First-principles data

| Compound | Symmetry | Functional | Energy of mixing from GeO2 and SnO2 in the P42/mnm structure [meV/atom] |
|---|---|---|---|
| SnGeO₄ | I4₁md, no. 109 | r²SCAN0 | 54.30 |